According to r²SCAN, SrHfZr2N4 (R3m) has a mean atomic volume of 13.1 Å³ per atom. According to r²SCAN+rVV10, RbCd2ScBr8 (C2/m) has a mean atomic volume of 33.0 Å³ per atom. According to r²SCAN, BaMnRuP2 (I-4m2) has a mean atomic volume of 19.7 Å³ per atom. According to r²SCAN, KTl(SeH)2 (I4/m) has a mean atomic volume of 23.3 Å³ per atom. According to r²SCAN+rVV10, C14H17NO2S3 (P-1) has a mean atomic volume of 9.7 Å³ per atom. At the r²SCAN level, LiSiBS4 (I-4) shows a mean atomic volume of 18.3 Å³ per atom. According to r²SCAN, K3Hg4F12 (Im-3) has a mean atomic volume of 18.0 Å³ per atom. At the r²SCAN level, Sr3Pt8Ag (R3m) shows a mean atomic volume of 19.2 Å³ per atom. According to r²SCAN, Sr2Pt3Si (Pmm2) has a mean atomic volume of 23.4 Å³ per atom. At the r²SCAN+rVV10 level, Ba3ThTe7 (Imm2) shows a mean atomic volume of 38.4 Å³ per atom. At the r²SCAN level, Ca4AuBi (P21/m) shows a mean atomic volume of 30.9 Å³ per atom. At the r²SCAN level, LaCoAg (C2/m) shows a mean atomic volume of 21.8 Å³ per atom. At the r²SCAN+U level, BiNiB3O7 (Aem2) shows a mean atomic volume of 9.2 Å³ per atom. At the r²SCAN level, RbCa2GaO4 (Cmcm) shows a mean atomic volume of 15.2 Å³ per atom. According to r²SCAN, AgGaAl4 (P21/m) has a mean atomic volume of 16.4 Å³ per atom. According to r²SCAN, ZrCuSn (Pnma) has a mean atomic volume of 18.6 Å³ per atom. According to r²SCAN, ZrTi2Co2 (I4/mmm) has a mean atomic volume of 15.7 Å³ per atom. According to r²SCAN, Ti2AlGe3 (Amm2) has a mean atomic volume of 15.8 Å³ per atom. At the r²SCAN level, TaNiAl (Amm2) shows a mean atomic volume of 13.9 Å³ per atom. At the r²SCAN level, Li4InOsO6 (C2) shows a mean atomic volume of 9.8 Å³ per atom. At the r²SCAN level, MgAl2B6 (P6/mmm) shows a mean atomic volume of 8.7 Å³ per atom. According to r²SCAN+U, Tl2NiCl3F (Immm) has a mean atomic volume of 23.6 Å³ per atom. According to r²SCAN, NiRuTe4 (P21/c) has a mean atomic volume of 22.7 Å³ per atom. At the r²SCAN+rVV10 level, CaLa2SnO (P4/mmm) shows a mean atomic volume of 24.6 Å³ per atom.